{"formula": "Ta2V3Ge", "sg": "R-3m", "xc": "DFT (r2SCAN)", "density of states N(E) averaged over approximately E_F ± 0.2 eV [states/eV per atom]": 0.923, "isotropically averaged Drude plasma energy [eV]": 3.158, "ω_p (basal plane) [eV]": 3.102, "ħω_p,c [eV]": 3.267, "direction-averaged resistivity scaling figure of merit (ρ_0λ) [10⁻¹⁶ Ω m²]": 13.94, "product of resistivity and electron mean free path in the ab plane [10⁻¹⁶ Ω m²]": 14.11}
{"formula": "rhombohedral CoTaO3", "sg": "No. 148", "xc": "r2SCAN+rVV10", "maximum spin magnetic moment on a single atom [μ_B]": 2.016}
{"formula": "rhombohedral Pb4CdSTe4", "sg": "No. 166", "case": "[1-100] axis strained uniaxially by +2%", "xc": "hybrid DFT (HSE06)", "remark": "without LO-TO splitting", "highest optical phonon frequency at Γ [cm^-1]": 190}
{"formula": "hexagonal SrLiBi", "sg": "No. 187", "xc": "hybrid DFT (HSE06)", "incompressibility [GPa]": 30}
{"formula": "RbCs4F5", "sg": "C2/m", "xc": "r2SCAN0", "volume [Å3/atom]": 25.9}
{"formula": "triclinic Pb2HfZrO6", "sg": "No. 1", "case": "at 6 GPa", "xc": "rev-vdW-DF2", "volume [Å3/atom]": 13.6}
{"formula": "tetragonal Tl2AsBi", "sg": "No. 122", "xc": "optB88-vdW", "remark": "doubtful: it includes the strain energy of another functional's geometry", "E_f [eV/atom]": 0.23}
{"formula": "anti-ThCr2Si2-type Gd2BiO2", "case": "[001] axis strained uniaxially by +0.5%", "xc": "hybrid DFT (HSE06)", "volume [Å3/atom]": 21.0}
{"formula": "monoclinic BeCd3Te4", "sg": "No. 8", "xc": "r2SCAN-L", "volume [Å3/atom]": 31.9}
{"formula": "Ga5P3As2", "sg": "I-4m2", "xc": "hybrid DFT (HSE06)", "computed minimum direct band gap [eV]": 2.084, "expt.": "GaP0.6As0.4 (alloy, F-43m): smallest direct gap 2.16 eV (polycrystal, 1e+17 carriers per cm³, 300 K, electroreflectance)"}
{"formula": "tetragonal TiRhAl2", "sg": "No. 99", "xc": "PET-OMat-S (machine-learned potential)", "lowest zone-center optical phonon frequency (negative if imaginary) [cm^-1]": 166.1}
{"formula": "trigonal GaGeSb", "sg": "No. 164", "xc": "PET-OMAD-S (machine-learned potential)", "remark": "without LO-TO splitting", "highest optical phonon frequency at Γ [cm^-1]": 245}